First-principles data

1. TiMoAuAl (Pmmm), neutral Al-on-Ti antisite, 32-atom cell: WC DOS within ~0.4 eV of EF 0.630 states/eV per atom